DFT results

## bare anatase TiO₂(101) after bromine-for-oxygen substitution (1.7 O nm⁻² replaced, Br:O exchange ratio 2:1), simulation cell with a 1.16 nm² cross-section parallel to the surface
r2SCAN+rVV10 results
shift of the vacuum level from the unmodified surface (against the potential deep in the slab): 0.75 eV

## initially bare Ge(100), with buckled dimers (p(2×2)), after adsorbing 6.3 O per nm², 1.28 nm² cell
HSE06//r2SCAN+rVV10 results
remark: a rebuilt layer, which a real surface needn't reach; r2SCAN+rVV10 missed its lab check on level shifts
shift of the vacuum level from the unmodified surface (against the potential deep in the slab): 0.50 eV